DFT results

Q: What does LDA give for polar orthorhombic (Pca21) HfO2 ((111) film at -3% biaxial strain, uniform polarization reversal with oxygen crossing the cation planes, through Pbcm) (remark: not checked against measurements)?
A: The ferroelectric switching barrier is 136.9 meV per formula unit and the Ps along c (ΔP/2) is 65.0 μC/cm².

Q: What does HSE06 give for Nb at the Si position (Nb_Si) in β-silicon nitride (space group No. 176) (charge-state-specific ground-state geometry) (remark: not checked against measurements)?
A: The ΔE^f (q = +1, EF = Ev, hydrostatic, ΔV/V0 = -1.5%) is 216 meV, the ΔE^f (q = +1, EF = Ev, hydrostatic, ΔV/V0 = +1.5%) is -212 meV, the ΔE_form (-2% biaxial strain, (001) plane, q = +1, EF at VBM) is 337 meV, the ΔE_form (+2% biaxial strain, (001) plane, q = +1, EF at VBM) is -386 meV, the E_form(ε = -1%) − E_form(ε = 0), uniaxial σ ∥ [100], q = +1, EF = EV, lowest-energy orientation is 21 meV and the E_form(ε = +1%) − E_form(ε = 0), uniaxial σ ∥ [100], q = +1, EF = EV, lowest-energy orientation is -94 meV.

Q: What does rev-vdW-DF2 give for the reaction CH3CH2CH2* → CH3CHCH2* + H* on Al/Co-terminated CoAl(110) (remark: not checked against measurements)?
A: The energy change of the surface reaction, each species adsorbed on its own is -0.77 eV.

Task: estimate the r²SCAN+rVV10 result for ZrCp2Cl2 adsorbed on bare Cu(111) (coverage 1.14 per nm², intact).
Answer: shortest Zr-Cu bond length between adsorbate and surface 3.18 Å, shortest Cl-Cu bond length between adsorbate and surface 2.43 Å, largest Δd(Zr-Cl) on adsorption 0.223 Å and largest Δd(Zr-C) on adsorption 0.031 Å

Task: estimate the HSE06 result for Co at the Hf position (Co_Hf) in ordered Hf₀.₅Zr₀.₅O₂ (space group No. 7) (total spin moment of 3 μB in the -2 charge state and 2 μB in the -3 charge state) (remark: such values missed their lab check).
Answer: ΔE_rel at q = -2, initial geometry q = -3 1.38 eV, HR factor, q = -2, starting at the q = -3 geometry 51, effective phonon frequency ħΩ for charge state -2 in the -2/-3 configuration coordinate diagram 23 meV and effective phonon frequency ħΩ for charge state -3 in the -2/-3 configuration coordinate diagram 18 meV

Q: What does r2SCAN give for Hf-doped InGaZnO₄ (R3m, 25% of In sites substituted, 3.1×10²¹ cm⁻³) (crystalline, Ga and Zn in distinct layers, ordered neutral dopants, lattice constants fixed at pristine r2SCAN values, SOC neglected) (remark: not checked against measurements)?
A: The height of the Fermi level above the conduction band bottom in the undoped crystal with the same free-electron density and a uniform neutralising background is 1.997 eV.

Task: estimate the LAK on r²SCAN geometries result for a Ga atom (neighbours O at 1.89, 1.91, 1.92, 1.95 and 1.96 Å; nearest metal Ga at 2.93 Å; 4.8 Å from the defect) at an O vacancy (charge +1; the missing O was bonded to 1 In and 3 Ga; nearest metals Ga at 1.8 Å, Ga at 1.8 Å, Ga at 2.3 Å, In at 2.8 Å and Ga at 3.1 Å) in amorphous In-Ga oxide (In:Ga = 1:2) (remark: not checked against measurements; a learned potential made the glass; the isotropic part lacks core polarization; this form is never the stable one in HSE06).
Answer: Fermi contact term of the ⁶⁹Ga nucleus 41.1 MHz, smallest-magnitude principal value of the ⁶⁹Ga hyperfine tensor 39.0 MHz, intermediate-magnitude principal value of the ⁶⁹Ga hyperfine tensor 39.2 MHz and principal value of A(⁶⁹Ga) with the largest magnitude 45.2 MHz

Task: estimate the optB88-vdW//rev-vdW-DF2 result for the reaction SiHOC(CF3)(CHC(CF3)(O))* → hfac* + SiH* on Ir(211) (hfac: hexafluoroacetylacetonate) (remark: not checked against measurements).
Answer: energy change of the surface reaction, each species adsorbed on its own -0.49 eV